Computed values

With hybrid DFT (HSE06), we obtain for a (101)-oriented tetragonal Hf5Ru4In surface (P4/mmm) (9.4-Å-thick slab) a theoretical band gap of 0.00 eV.
With r²SCAN+SOC, we obtain for a (110)-oriented B2 ScPt surface (6.9-Å-thick slab) an electronic density of states near the Fermi level (within about 0.2 eV) of 0.614 states/eV per atom.
With DFT (PBEsol), we obtain for hexagonal Zr2CrTi3 (P63/mmc) a volume per atom of 17.4 Å³ per atom.
Calculations on an isolated sheet of monoclinic Au2SbF8 (C2/m) (thickness of 2 layers) with rev-vdW-DF2 yield an electronic density of states near the Fermi level (within about 0.2 eV) of 0.057 states/eV per atom.
Calculations on a (101)-oriented tetragonal Ru4RhAl5 surface (P4/mmm) (8.7-Å-thick slab) with DFT-LDA (remark: doubtful: it includes the strain energy of another functional's geometry) yield a surface energy σ of 2.96 J m-2.
Calculations on a neutral native Rb interstitial (Rb_{i}) in monoclinic Rb2OsF2Cl4 (C2/m) (cell size N_atoms = 36) with DFT (PBEsol) yield a total spin magnetic moment of the cell of 7 Bohr magnetons and a maximum local spin moment of 0.963 Bohr magnetons.
Calculations on monoclinic MgCdHg4S6 (Cm) with DFT (PBEsol) yield a longitudinal sound speed in the polycrystalline material of 3.588 km s⁻¹, a polycrystalline transverse sound velocity of 1.601 km s⁻¹ and a Debye temperature (elastic) of 184.3 K.
With PET-MAD-S 1.6 (machine-learned potential), we obtain for orthorhombic TiAlCu6 (Pmm2) a formation energy referenced to the Pmmn phases of TiCu3 and AlCu3 of 38.43 meV atom⁻¹.
With rev-vdW-DF2, we obtain for Mg3AgCu2 (P4/mmm) an electronic density of states near the Fermi level (within about 0.2 eV) of 0.322 states/eV per atom.
Calculations on trigonal Y2CI2 (P-3m1) with HSE06+D3 yield a me* of 0.46 m_0.
Calculations on monoclinic AlB2P2As (C2) with hybrid DFT (HSE06) yield an a-axis length of 10.78 Å, a cell length b of 4.937 Å, a lattice parameter c of 7.003 Å, a density of 3.456 g/cm3, an average nearest-neighbor distance ⟨dNN⟩ of 2.069 Å and an interaxial angle β in the conventional cell of 106.9 degrees.
With DFT (r2SCAN), we obtain for tetragonal Ta3Nb4Rh (P4/mmm) a theoretical band gap of 0.00 eV.
Calculations on monoclinic Mg2Au3Ag4 (C2/m) with PET-OMat-S (machine-learned potential) yield a volume per atom of 17.8 Å³ per atom.
With hybrid DFT (HSE06), we obtain for a (11-20)-oriented trigonal Zn2InSb2 surface (P-3m1) (6.5-Å-thick slab) an electronic density of states near the Fermi level (within about 0.2 eV) of 0.256 states/eV per atom.
Calculations on a (100)-oriented tetragonal MoAl4 surface (I4/m) (6.5-Å-thick slab) with DFT (PBEsol) yield an electronic density of states near the Fermi level (within about 0.2 eV) of 0.554 states/eV per atom.
With PET-OMat-S+D3(BJ) (machine-learned potential), we obtain for monoclinic SiSTe (P21/c) a shear modulus (VRH average) of 13.81 GPa, a VRH Young's modulus of 31.81 GPa and a Voigt-Reuss-Hill Poisson ratio ν_VRH of 0.151.
Calculations on a (10-10)-oriented hexagonal Na3Sr3Sb2Bi surface (P-62m) (14.2-Å-thick slab) with HSEsol+SOC yield an electron affinity χ of 2.24 eV.
Calculations on a sheet of VPt3S4Se4 with HISS (remark: doubtful) yield an electron affinity χ of 5.10 eV.
With WC, we obtain for a (010)-oriented monoclinic HfTa2MoC4 surface (C2/m) (6.3-Å-thick slab) a workfunction of 4.11 eV.
Calculations on a (100)-oriented orthorhombic ordered HgSe0.6Te0.4 surface (Imm2) (8.9-Å-thick slab) with DFT (r2SCAN) (remark: doubtful: the cells may differ in a second way, such as a distortion that only some of them made, so their differences needn't come from the stated change) yield a surface energy σ of 0.14 J m-2.
With DFT (PBEsol), we obtain for a neutral Cu interstitial (Cu_{i}) in trigonal AuAgF6 (P312) (cell size N_atoms = 24) a total spin magnetic moment of the cell of 0.968 Bohr magnetons and a maximum local spin moment of 0.428 Bohr magnetons.
With DFT (r2SCAN), we obtain for a Ni substitutional on Bi (Ni_{Bi}) in eulytine (bismuth orthosilicate) (1 of 8 replaced) a maximum local spin moment of 1.795 Bohr magnetons.
Calculations on a (100)-oriented monoclinic ordered Cs0.6Rb0.4I surface (C2/m) (15.3-Å-thick slab) with hybrid DFT (HSE06) yield an electron affinity χ of 1.69 eV.
Calculations on a (11-20)-oriented trigonal RbMgRhCl6 surface (P312) (6.2-Å-thick slab) with hybrid DFT (HSE06) yield an electron affinity χ of 5.39 eV.